Calculated properties

| formula | symmetry | method | remark | result |
|---|---|---|---|---|
| Al3Sc(111) on SrF2(111) (fluorite structure) | - | r2SCAN+rVV10 with HSE06 band edges | - | n-type Schottky barrier height 2.35 eV |
| indium phosphate/gallium nitride heterojunction | - | DFT-r2SCAN | a learned potential made the glass | dielectric film density 3.79 g cm⁻³; relative permittivity of the insulating film at optical frequencies 2.59 |
| Mo-terminated molybdenum monocarbide (0001) with a silver (001) overlayer | - | r2SCAN+rVV10 | - | ideal work of separation 2.90 J/m^2; metal–substrate work of adhesion W<sub>a</sub> (not exceeding 2σ_metal) 2.59 J/m^2; contact angle 0 °; metal–substrate distance 2.36 Å |
| Fm-3m NaCl(100) on R-3m NaN3(01-12) | - | r2SCAN+rVV10 with HSE06 band edges | - | valence band offset E<sub>v</sub>(film) − E<sub>v</sub>(substrate) -1.18 eV; conduction band offset E<sub>c</sub>(film) − E<sub>c</sub>(substrate) 0.265 eV |
| R-3m Ca<sub>2</sub>PI (0001)/Fm-3m cesium hexachlorostannate (110) heterostructure, coincidence cell 2 | - | r2SCAN+rVV10 with HSE06 band edges | - | valence band offset E<sub>v</sub>(film) − E<sub>v</sub>(substrate) 2.73 eV; conduction band offset E<sub>c</sub>(film) − E<sub>c</sub>(substrate) 1.13 eV |
| R-3m bismuth (0001) on a P6<sub>3</sub>/mmc cadmium (0001) substrate | - | r2SCAN+rVV10 | - | ideal work of separation 0.579 J/m^2; shortest nearest-neighbor distance across the interface 3.07 Å; contact potential 0.356 eV |
| Re(0001) on LiYF4(112) (scheelite structure) | - | r2SCAN+rVV10 | this method failed a lab check: a work of adhesion's change between two substrates | ideal work of separation 0.590 J/m^2; metal–substrate work of adhesion W<sub>a</sub> (not exceeding 2σ_metal) 0.595 J/m^2; contact angle 145 ° |
| tetragonal zirconia-structured hafnium oxide (001) with a silver (111) overlayer | - | r2SCAN+rVV10 | - | metal–substrate distance 2.41 Å |
| FeCo3Al2 | P-3m1 | DFT-r2SCAN | - | maximum local magnetic moment 2.90 Bohr magnetons; magnetization 0.88 T; spin polarization ratio at the Fermi energy (absolute value) 28 %; FM stabilisation energy against the most favourable competing order 59 meV per magnetic atom |
| Pnma yttrium orthoaluminate (100)/R-3m RbSmO<sub>2</sub> (10-14) heterostructure, coincidence cell 2 | - | r2SCAN+rVV10 with HSE06 band edges | 4f levels left out | valence band offset E<sub>v</sub>(film) − E<sub>v</sub>(substrate) -1.22 eV; conduction band offset E<sub>c</sub>(film) − E<sub>c</sub>(substrate) 1.25 eV |
| yttrium disilicate (111) with an indium (101) overlayer | - | r2SCAN+rVV10 with HSE06 band edges | - | n-type Schottky barrier height 2.09 eV |
| beryllium oxide (10−10) with a titanium nitride (001) overlayer | - | r2SCAN+rVV10 | this method failed a lab check: a work of adhesion's change between two substrates | ideal work of separation 0.740 J/m^2; metal–substrate work of adhesion W<sub>a</sub> (not exceeding 2σ_metal) 0.743 J/m^2; contact angle 126 ° |
| Pnma iridium monosilicide (010) on a P6<sub>3</sub>/mmc ruthenium (10-10) substrate, coincidence cell 2 | - | r2SCAN+rVV10 | - | ideal work of separation 4.63 J/m^2; shortest nearest-neighbor distance across the interface 2.28 Å; contact potential 0.0824 eV |
| Fm-3m silver (110) on a P4/mmm potassium tetrachloroplatinate (100) substrate | - | r2SCAN+rVV10 | - | shortest nearest-neighbor distance across the interface 2.81 Å; interface dipole 1.65 eV |
| Pbcn dimolybdenum carbide (010) on a Pnma diniobium carbide (100) substrate | - | r2SCAN+rVV10 | - | ideal work of separation 5.03 J/m^2; shortest nearest-neighbor distance across the interface 2.12 Å; contact potential 0.789 eV |
| I4/mcm Ir3Si(101) on P63/mmc Sc2O2S(0001) | - | r2SCAN+rVV10 | this method failed a lab check: work of separation | ideal work of separation 1.31 J/m^2 |
| Pnma phosphorus pentoxide (100) covered by R-3m bismuth (01-12) | - | r2SCAN+rVV10 with HSE06 band edges | this method failed a lab check: a barrier's change between two metals on one substrate | n-type Schottky barrier height 0.757 eV; p-type Schottky barrier height 6.85 eV |
| I4/mmm In(101) on P63/mmc MoS2(0001) | - | r2SCAN+rVV10 | - | shortest nearest-neighbor distance across the interface 3.01 Å; interface dipole -0.754 eV |
| F-43m boron phosphide (110) on a F-43m gallium nitride (110) substrate | - | r2SCAN+rVV10 | - | ideal work of separation 4.13 J/m^2; shortest nearest-neighbor distance across the interface 1.58 Å; interface dipole 1.38 eV |
| P-43m copper niobium sulfide (100)/Fd-3m silicon (100) heterostructure | - | r2SCAN+rVV10 with HSE06 band edges | - | valence band offset E<sub>v</sub>(film) − E<sub>v</sub>(substrate) -1.05 eV; conduction band offset E<sub>c</sub>(film) − E<sub>c</sub>(substrate) 0.414 eV |
| Fddd SrN<sub>6</sub> (113)/F-43m gallium antimonide (110) heterostructure | - | r2SCAN+rVV10 with HSE06 band edges | - | valence band offset E<sub>v</sub>(film) − E<sub>v</sub>(substrate) -2.66 eV; conduction band offset E<sub>c</sub>(film) − E<sub>c</sub>(substrate) 1.64 eV |
| P-3m1 MgBe<sub>2</sub>N<sub>2</sub> (10-11) on a F-43m cadmium sulfide (100) substrate | - | r2SCAN+rVV10 | - | ideal work of separation 0.658 J/m^2; shortest nearest-neighbor distance across the interface 2.35 Å; interface dipole -0.737 eV |
| Cmcm tantalum(V) nitride (110) on a Pm-3m K<sub>3</sub>OI (100) substrate | - | r2SCAN+rVV10 | - | ideal work of separation 2.06 J/m^2; shortest nearest-neighbor distance across the interface 1.95 Å; interface dipole 3.99 eV |
| InW on amorphous HfSiO4 | - | r2SCAN with HSE06 band edges | a learned potential made the glass; doubtful | p-type Schottky barrier height 4.49 eV |